Crystal  Space group  Theory  Remark  E_f [eV/atom]
SrCd2O3  Cmmm  PBEsol  -  -1.45
NaAgIn2S4  I-4, tetragonal  r2SCAN  -  -0.83
In6NbSbTe4  C2/m  OFR2  doubtful: it includes the strain energy of another functional's geometry  -0.03
Ru3Zn2Si  Cmmm, orthorhombic  optB88-vdW  doubtful: it includes the strain energy of another functional's geometry  -0.13
CdGeSe2  P4/mmm, tetragonal  r2SCAN  -  -0.40
PdAuAgIn  Pmmm  TPSS  -  -0.28
NbZrCGe  P-6m2, hexagonal  TM  -  -0.80
LaCu2InO4  P-3m1, trigonal  vdW-DF-C09  -  -1.80
V4C  I4_1/amd, tetragonal  HSE06  doubtful: it includes the strain energy of another functional's geometry  -0.34
ZrTa2Ge2Si4  C222, orthorhombic  r²SCAN+SOC  -  -0.41
Nb2BAs  P63/mmc  PBEsol  -  -0.76
Hg2Be3S4Se  R3m  optB86b-vdW  doubtful: it includes the strain energy of another functional's geometry  -0.61